When GdVO4 in P4/nbm (-3% uniaxial strain along [110]) is calculated with HSE06, the highest spin moment of any atom is 6.952 μ_B, the E_strained − E_unstrained is 5.189 meV per atom and the axial stress under uniaxial loading (tensile positive) is -4.622 GPa. We ran PBEsol on AlGaZn₂Y in #44 and found that its bulk modulus K is 89 GPa. We ran SCAN0 on TlAuScLi in #216 and found that its computed minimum direct energy gap is 2.075 eV. We ran HSE12s on Bi₂Ca₂Ba₃O₂ in #115 and found that its average electron effective mass is 0.21 m_e. We ran PBEsol on RuMo₂Nb in #40 and found that its crystallographic density Dx is 10.34 g cm⁻³, its ⟨dNN⟩ is 2.564 Å, its a-axis lattice constant is 4.993 Å, its lattice constant b is 7.057 Å, its c lattice constant is 7.036 Å and its ⟨dNN⟩ (Ru site, 12-fold coordination) is 2.787 Å. When BiScO₃ in #9 (+1.5% biaxial strain in the (100) plane) is calculated with PBEsol, the E_strained − E_unstrained is 3.427 meV per atom and the ⟨σ∥⟩ (tension positive) is 2.651 GPa. We ran PBEsol on In₃AgLa₂ in #8 and found that its softest optical mode frequency at q = 0 (negative if unstable) is 57.19 1/cm, its electron-phonon coupling parameter is 0.341 and its electron mean free path (EMFP) at room temperature is 4.643 nm. When PtIrNiV in #47 is calculated with MACE-MPA-0 (machine-learned potential), the formation energy per atom is -0.4 eV atom⁻¹. When NiCr₄AgS₈ in #216 (on the lattice of AgCr4NiSe8) is calculated with PBEsol (remark: doubtful), the softest optical mode frequency at q = 0 (negative if unstable) is 80.91 1/cm. We ran r2SCAN+D3(BJ) on Ag₇CuS₄ in #8 and found that its formation energy per atom is -0.1 eV atom⁻¹. We ran r2SCAN on TiZn₆O₈ in #225 and found that its average volume per atom is 10 Å³/atom. When AgLaSeTe in #166 is calculated with r2SCAN+SOC, the average electron effective mass is 0.68 m_e.